| Crystal | Symmetry | Method | Result |
|---|---|---|---|
| tetragonal As$_{2}$Zn$_{3}$ | #137 | r2SCAN+rVV10 | net spin moment 0.00 μB/atom |
| monoclinic GeMn$_{2}$Se$_{6}$Ta | #12 | r2SCAN+rVV10 | formation energy from the elements -0.71 eV per atom |
| orthorhombic Bi$_{2}$O$_{6}$Te | #64 | r²SCAN | density ρ 8.82 g cm⁻³; energy relative to the most stable decomposition products 8 meV/atom; E$_{coh}$ 3.91 eV per atom |
| tetragonal AlFe$_{4}$ | #87 | r²SCAN | maximum local moment m$_{max}$ 2.69 μB; J$_{s}$ 1.95 T; Fermi-level spin polarization magnitude 49 %; energy by which FM order is favored over the best competing order 177 meV per magnetic atom |